First-principles data

Crystal  Space group  Method  Elastic Debye temperature [K]
ordered Cd0.6Zn0.4Se0.8Te0.2  Cm, No. 8  Stillinger-Weber (force field)  252.7